Simulation summary

r²SCAN+rVV10 run on HfCe₃Rb₃S₈ in R3̄m, #166 finished: electrons per atom (filled shells, S 3p) = 4.8, band centre from the valence band top (filled shells, S 3p) = -3.22 eV